Q: What does r2SCAN give for P at the Σ9 (114)[1-10] symmetric tilt grain boundary in fcc Rh (substituting on the most compressed Rh site, one solute atom per 1.23 nm²) (remark: this method missed its lab check)?
A: The solute segregation energy, referenced to a substitutional site in bulk Rh (negative values favour segregation) is -0.60 eV.